First-principles data

compound & system & method & remark & pKa at 25 °C \\
\hline
the aqueous equilibrium [TiO(C2H5NO2)(H2O)4]²⁺ ⇌ [Ti(C2H5NO2)(OH)3(H2O)2]⁺ + H⁺ & ligand, in any protonation state: glycinate & r2SCAN-D4/SMD//B3LYP-D4 with 12 explicit outer waters & the same calculation in ωB97M-V/SMD missed its lab check; the method's mean absolute error on like measurements is 2.6 log units & 1.1 \\